Calculated properties

Ge-Ge bond cleavage in Ge(GeH3)(OH)2-GeH3 (a cluster model of germanium) by OH⁻ in aqueous solution, cluster-continuum, 1 added explicit waters, etchant at 1 M, addition–elimination via an adduct / PBE0-D3(BJ)/SMD//B3LYP-D4 (remark: this method missed its lab check; with so few waters the separated reactants lie too high, so the etchant seems too reactive) / Gibbs energy ΔG of the post-reactive complex relative to the reactants at infinite separation (25 °C): -3.6 kJ mol⁻¹